{"formula": "ZrTiTe3", "sg": "P21/m", "case": "(010) surface, 7.6 Å film", "xc": "vdW-DF3-opt2", "remark": "doubtful: it includes the strain energy of another functional's geometry", "γ_surf [J/m^2]": 0.83}
{"formula": "Sr2ZrO4", "sg": "Pbam", "case": "(010) surface, 5.1 Å film", "xc": "DFT (PBEsol)", "γ_surf [J/m^2]": 1.21}
{"formula": "Rh2Sn", "sg": "Pnma", "case": "(001)-oriented surface, 16.0 Å thick film", "xc": "HSE06 hybrid DFT", "remark": "doubtful: it includes the strain energy of another functional's geometry", "γ_surf [J/m^2]": 1.73}
{"formula": "NaLi4NBr2", "sg": "R-3m", "case": "(11-20) surface, 3.8 Å film", "xc": "MACE-MPA-0 (machine-learned potential)", "γ_surf [J/m^2]": 0.26}
{"formula": "Sr8N4O", "sg": "F-43m", "case": "(001)-oriented surface, 10.8 Å thick film", "xc": "DFT (PBEsol)", "γ_surf [J/m^2]": 0.45}
{"formula": "Ni3Ga2Al", "sg": "P4/mmm", "case": "(110)-oriented surface, 6.1 Å thick film", "xc": "r2SCAN meta-GGA", "γ_surf [J/m^2]": 1.40}
{"formula": "TaWAu", "sg": "P4/nmm", "case": "(100) surface, 4.9 Å film", "xc": "r2SCAN+SOC", "γ_surf [J/m^2]": 2.80}
{"formula": "TaAu4", "sg": "I4/mmm", "case": "(110) surface, 8.2 Å film", "xc": "PET-MAD-S 1.6 (machine-learned potential)", "γ_surf [J/m^2]": 1.46}
{"formula": "SrPdSb", "sg": "P63/mmc", "case": "(11-20)-oriented surface, 9.0 Å thick film", "xc": "PET-OMat-S (machine-learned potential)", "γ_surf [J/m^2]": 0.78}
{"formula": "TiNiCu2", "sg": "P21/m", "case": "(010) surface, 7.5 Å film", "xc": "MS0", "remark": "doubtful: it includes the strain energy of another functional's geometry", "γ_surf [J/m^2]": 2.02}
{"formula": "GdRu2B2", "sg": "Fddd", "case": "(010)-oriented surface, 8.9 Å thick film", "xc": "optPBE-vdW", "remark": "doubtful: it includes the strain energy of another functional's geometry", "γ_surf [J/m^2]": 2.03}
{"formula": "La2ZnSi", "sg": "P21/m", "case": "(010) surface, 8.2 Å film", "xc": "vdW-DF3-opt1", "remark": "doubtful: it includes the strain energy of another functional's geometry", "γ_surf [J/m^2]": 1.12}
{"formula": "MnP-type nickel monosilicide", "case": "(001)-oriented surface, 8.3 Å thick film", "xc": "PET-OMat-S (machine-learned potential)", "γ_surf [J/m^2]": 1.81}
{"formula": "nickel sulfarsenide (NiAsS)", "sg": "Pca21", "case": "(010)-oriented surface, 16.8 Å thick film", "xc": "r2SCAN meta-GGA", "γ_surf [J/m^2]": 0.71}
{"formula": "BeHgZn2S4", "sg": "R3m", "case": "(11-20)-oriented surface, 7.5 Å thick film", "xc": "r2SCAN meta-GGA", "γ_surf [J/m^2]": 0.32}
{"formula": "Sc4RuZnGa2", "sg": "R-3m", "case": "(10-10)-oriented surface, 6.7 Å thick film", "xc": "r2SCAN+SOC", "remark": "doubtful: it includes the strain energy of another functional's geometry", "γ_surf [J/m^2]": 1.65}